DFT results

| formula | case | method | contribution of arsenic 4p atomic orbitals to the molecular orbital holding the excess electron in the relaxed anion [%] | contribution of oxygen 2p atomic orbitals to the molecular orbital holding the excess electron in the relaxed anion [%] | root-mean-square radius of the excess electron's orbital at the optimized anion geometry [Å] |
|---|---|---|---|---|---|
| gaseous AsH(OiPr)2 | name: diisopropoxyarsine | ωB97M-V//ωB97X-D3(BJ) | 74 | 23 | 1.8 |